First-principles data

Ba3SiO5(110) [I4/mcm]/TiO2(101) [I4_1/amd] heterojunction by r2SCAN+rVV10 with HSE06 band edges => ΔEv (Ba3SiO5 relative to TiO2) 0.888 eV, ΔEc (Ba3SiO5 relative to TiO2) 2.23 eV
InF3(01-12) [R-3c]/CaSnF6(01-12) [R-3] heterojunction by r2SCAN+rVV10 with HSE06 band edges => ΔEv (InF3 relative to CaSnF6) 0.402 eV, ΔEc (InF3 relative to CaSnF6) -1.13 eV
Na2O(111) [Fm-3m]/BaCu2O2(112) [I4_1/amd] heterojunction by r2SCAN+rVV10 with HSE06 band edges => ΔEv (Na2O relative to BaCu2O2) 0.0112 eV, ΔEc (Na2O relative to BaCu2O2) 1.02 eV
CdSe(110) [F-43m]/Te(10-10) [P3_121] heterojunction by r2SCAN+rVV10 with HSE06 band edges => ΔEv (CdSe relative to Te) -0.853 eV, ΔEc (CdSe relative to Te) 0.125 eV
Fm-3m SrS(100) on P-4m2 AlGaAs2(100) [zincblende (110)] by r2SCAN+rVV10 with HSE06 band edges => ΔEv (SrS relative to AlGaAs2) -1.48 eV, ΔEc (SrS relative to AlGaAs2) 0.184 eV
CdBr2(0001) [P6_3mc] [4H polytype]/Ag3AsSe3(11-20) [R3c] heterojunction by r2SCAN+rVV10 with HSE06 band edges => ΔEv (CdBr2 relative to Ag3AsSe3) -2.86 eV, ΔEc (CdBr2 relative to Ag3AsSe3) -0.317 eV
I41/amd Mg2NF(101) on R3m MoS2(0001) by r2SCAN+rVV10 with HSE06 band edges => ΔEv (Mg2NF relative to MoS2) 0.380 eV, ΔEc (Mg2NF relative to MoS2) 2.64 eV
KN3(001) [I4/mcm]/LaCuO2(11-20) [R-3m] heterojunction by r2SCAN+rVV10 with HSE06 band edges => ΔEv (KN3 relative to LaCuO2) 0.0120 eV, ΔEc (KN3 relative to LaCuO2) 1.72 eV